First-principles data

Calculations on orthorhombic AgCsS (Cmcm) with r2SCAN+rVV10 yield a cesium 5p occupation number per atom of 6.0, an occupied Cs 5p band center relative to the valence band maximum of -8.33 eV, a silver 4d occupation number per atom of 9.7, an occupied Ag 4d band center relative to the valence band maximum of -3.66 eV, a sulfur 3p occupation number per atom of 5.1 and an occupied S 3p band center relative to the valence band maximum of -1.78 eV.
Calculations on tetragonal AsBa2Ca2OSb (I4mm) with r2SCAN yield a r2SCAN gap without SOC of 0.74 eV.
Calculations on cubic Ni6SbY12 (Im-3) with r2SCAN yield a principal EFG component Vzz at the Sb site of 0.00 ×10²¹ V/m².
With r2SCAN+rVV10, we obtain for monoclinic F6HfSn (P2/c) a principal EFG component Vzz at the Hf site of -12.8 ×10²¹ V/m², an EFG asymmetry (Hf) of 0.15, a magnitude of the Hf quadrupole coupling constant of 1046 MHz, a highest-frequency Hf NQR line of 224 MHz, a principal EFG component Vzz at the Sn site of -11.5 ×10²¹ V/m² and an EFG asymmetry (Sn) of 0.26.